1. monoclinic ZrPtS₂Se₂ (Pm), sheet, 1 layer thick: MS2 (remark: doubtful: it includes the strain energy of another functional's geometry) energy of formation -0.90 eV per atom
2. beta-silicon nitride, (0001) facet, 7.3 Å thick film: PBE (remark: doubtful: it includes the strain energy of another functional's geometry) surface energy 2.72 J/m² [measured: Si3N4 (phase not stated): mean surface energy = 1.8 J/m² (clean powder surface)]
3. tetragonal BaIn₄Si₃ (P4/mmm), As replacing Si (AsSi) (8-fold site), x_As = 16.7%: LAK density of states within about 0.4 eV of the Fermi level 0.397 states/eV per atom
4. TiVC2 (R-3m), (10-10) surface, 4.3 Å film: PBE surface energy 3.79 J/m²